the reaction H2* → 2 H* on Si-terminated IrSi(011) (axes b < a < c) precovered with 8.9 Cl per nm², 1.57 nm² cell by rev-vdW-DF2 -> H–H distance at the transition state (breaking bond) 1.09 angstrom, modulus of the imaginary harmonic frequency of the transition structure on a rigid slab 583 cm-1, net Bader charge of the adsorbate at the transition state 0.04 e, ZPE correction to the forward barrier -0.07 eV
monoclinic HfO2, complex formed by Sr incorporated on the Hf sublattice and C incorporated on the O sublattice, charge -1, spin 1/2, on the O site with 3 Hf at a mean 2.08 Å, about C1 symmetry, nucleus: Hf with 7 O at 2.05 to 2.21 Å, 3.04 Å from the atom with the most spin by HSE06 (remark: the isotropic part lacks core polarization) -> ¹⁷⁷Hf A-tensor eigenvalue of smallest magnitude 7.35 MHz, principal component of A(¹⁷⁷Hf) with the second-largest magnitude 7.66 MHz, hafnium-177 hyperfine interaction tensor eigenvalue farthest from zero 10.1 MHz
zinc blende InP, complex formed by O incorporated on the P sublattice and Mg incorporated on the In sublattice, charge 0, C3v symmetry, local vibrational mode: the 3rd highest of 4, shared by the defect's Mg and O, in a phonon gap by r2SCAN -> kinetic energy distribution (KED) fraction for the 2nd most contributing of 3 In atoms located 2.37 Å from the defect O 0.03, mode kinetic energy fraction on In at 2.37 Å from the defect O atom (3rd highest value among 3 such neighbors) 0.03, tilt of the defect Mg atom's oscillation direction away from ⟨111⟩ 2 deg
zinc blende Si0.5Ge0.5, W incorporated on the Si sublattice, an ordered alloy, charge 0, spin 1, about Td symmetry, nucleus: Ge with 3 Si at 2.40 Å and 1 W at 2.49 Å, 2.49 Å from the atom with the most spin, mean of 4 alike by HSE06 -> net spin within the atom's Voronoi cell 0.002 electrons, PAW-sphere s spin population of the atom -0.010 electrons, PAW-sphere p spin population of the atom -0.038 electrons, integrated d spin density inside the atomic PAW sphere 0.014 electrons
interstitial H near the interface of amorphous Al2O3 on ZnO(11-20), 5.5 Å into the ZnO from interface 1, bonded to 1 O at charge +1, bonded to 3 Zn at charge -1 by HSE06 (remark: one site in one model) -> total spin magnetic moment (q = 0) 1 μ_B, intrinsic atomic orbital (IAO) partial charge of H in charge state 0 -0.17 e, highest Hirshfeld atomic spin density, on H, q = 0 0.38 μ_B
clean β-Si3N4(10-10) surface, Si atom (in SiH3; bonded to 3 H, and to N of the surface) of reacted SiH4 (split into SiH3 (on N) and H (on Si)), coverage 0.76 per nm² by PBEsol ΔSCF on r2SCAN+rVV10 geometries (remark: its lab check passed, but had no case like this; other products may be lower) -> binding energy E_b of the silicon 2p3/2 level with respect to the vacuum level of the surface without adsorbates (calibrated to one measured line) 106.44 eV, Si 2p3/2 CLS relative to the substrate component -0.83 eV
AlCl2F* on Al-terminated D0₂₃ (tI16) ZrAl3(110) by detailed balance with unit sticking on r2SCAN+rVV10//rev-vdW-DF2 (remark: the same calculation in rev-vdW-DF2 missed its lab check on binding energies) -> log10 of the desorption rate constant in s⁻¹ at 200 °C -8.5, log10 of the desorption rate constant in s⁻¹ at 300 °C -4.0, log10 of the desorption rate constant in s⁻¹ at 400 °C -1.0
wurtzite GaN with 4.17% Ca and 4.17% Ge on the cation sublattice, stress-free, one quasi-random Ga44Ca2Ge2N48 cell by HSE06 (remark: not checked against measurements) -> a 3.205 angstrom, c 5.202 angstrom